Simulation summary

harmonic transition-state theory on r2SCAN+rVV10//rev-vdW-DF2 gives the reaction Ru(cyclo[CCHCHCHCHCH])(chd)* → Ru(chd)* + cyclo[CCHCHCHCHCH]* on Ru(0001) (chd: 1,3-cyclohexadiene) (remark: the same calculation in rev-vdW-DF2 missed its lab check on barriers) a log₁₀ of the forward rate constant kf (s⁻¹) at 200 °C of 7.9, a log₁₀ of the forward rate constant kf (s⁻¹) at 300 °C of 8.8, a log₁₀ of the forward rate constant kf (s⁻¹) at 400 °C of 9.5 and a lg(k_rev/s⁻¹) at 300 °C, site-normalised, unit coverages of 9.4.